First-principles data

## Ti6CN2 in P42/mnm
DFT-r2SCAN results
calculated energy gap: 0.00 eV

## tetragonal TaNi5Cu2 in I4/mmm, #139
DFT-r2SCAN results
G-modulus: 88 GPa
Young's modulus: 231 GPa

## Cd3O2(SO4) in P-1
DFT-r2SCAN results
mass per unit volume: 5.50 g cm⁻³
ΔE vs. competing phases: -2 meV atom⁻¹
atomization energy per atom: 3.75 eV/atom

## NiAs-type ScTe in P63/mmc, (10-12) surface
DFT-r2SCAN results
vacuum work function: 3.15 eV

## cubic Fe64AgSi63 in Pm-3m, #221
DFT-PBEsol results
volume per atom: 10.2 Å³/atom

## BaMg2F6 in P4/mmm
DFT-r2SCAN results
mass per unit volume: 3.84 g cm⁻³
ΔE vs. competing phases: 44 meV atom⁻¹
atomization energy per atom: 5.11 eV/atom

## orthorhombic Ho5AsS4 in Immm, #71, (105)-oriented surface
DFT-r2SCAN results
surface energy σ: 0.73 J/m²

## Ti3O in P312
DFT-r2SCAN results
magnetization M: 0.00 Bohr magnetons per atom

## rhombohedral Sc3IrO6 in R-3, #148
r2SCANh results
volume per atom: 11.7 Å³/atom

## Mn2Fe3 in C2/c, (311) surface
DFT-r2SCAN results
vacuum work function: 4.08 eV

## orthorhombic La3VO6 in Cmc2_1, #36
r2SCAN+U+rVV10 results
B0: 125 GPa

## SrLaNi8B2 in P6/mmm, (11-21) surface, no spin
DFT-r2SCAN results
surface energy σ: 1.83 J/m²

## tetragonal MgHgSnSe4 in I-4, #82, (103)-oriented surface
r2SCAN+rVV10 results
remark: may be polar
surface energy σ: 0.58 J/m²

## beta-MoB in Cmcm, #63, (010)-oriented surface
r2SCAN+rVV10 results
surface energy σ: 3.16 J/m²

## monoclinic Sr6La2Bi3Sb3 in C2, #5
DFT-r2SCAN results
volume per atom: 36.0 Å³/atom

## hexagonal Tb3CuGeSe7 in P6_3, #173, (10-10)-oriented surface
DFT-r2SCAN results
remark: on (10−10), next to Se and Tb
dissociation barrier of adsorbed H2 (r2SCAN): 1.37 eV
Ea(H2(g) dissociative adsorption, r2SCAN): 1.158 eV
r2SCAN transition-state energy for H2 dissociation: 1.16 eV